Simulation summary

NbTaN2 (space group P-6m2, hexagonal) by r²SCAN -> root-mean-square Fermi speed ⟨v_F²⟩^(1/2) 3.63 10⁵ m/s, ħω_p,a 1.18 eV, ħω_p,b 1.18 eV, c-axis plasma frequency 0.89 eV
Ni3Zr5Hf (space group Fmmm, orthorhombic) by r²SCAN -> root-mean-square Fermi speed ⟨v_F²⟩^(1/2) 2.21 10⁵ m/s, ħω_p,a 2.47 eV, ħω_p,b 2.76 eV, c-axis plasma frequency 2.28 eV
V3Hf2Si (space group P6_3/mmc, hexagonal) by r²SCAN -> root-mean-square Fermi speed ⟨v_F²⟩^(1/2) 1.65 10⁵ m/s, ħω_p,a 1.57 eV, ħω_p,b 1.57 eV, c-axis plasma frequency 1.69 eV
Ba2MgNbO6 (space group Fm-3m) by r²SCAN -> root-mean-square Fermi speed ⟨v_F²⟩^(1/2) 1.93 10⁵ m/s, ħω_p,a 1.79 eV, ħω_p,b 1.79 eV, c-axis plasma frequency 1.79 eV
Ga3ZnNa2F12 (space group P-1, triclinic) by r²SCAN -> root-mean-square Fermi speed ⟨v_F²⟩^(1/2) 7.47 10⁵ m/s, ħω_p,a 2.71 eV, ħω_p,b 2.83 eV, c-axis plasma frequency 2.81 eV
Cd3Hg (space group Pm-3m, cubic) by r²SCAN -> root-mean-square Fermi speed ⟨v_F²⟩^(1/2) 14.53 10⁵ m/s, ħω_p,a 9.15 eV, ħω_p,b 9.15 eV, c-axis plasma frequency 9.15 eV
V3P2S (space group P6_3/mmc, hexagonal) by r²SCAN -> root-mean-square Fermi speed ⟨v_F²⟩^(1/2) 3.18 10⁵ m/s, ħω_p,a 2.59 eV, ħω_p,b 2.59 eV, c-axis plasma frequency 2.58 eV
BeTaSi (space group P6_3/mmc, hexagonal) by r²SCAN -> root-mean-square Fermi speed ⟨v_F²⟩^(1/2) 7.39 10⁵ m/s, ħω_p,a 5.42 eV, ħω_p,b 5.42 eV, c-axis plasma frequency 6.25 eV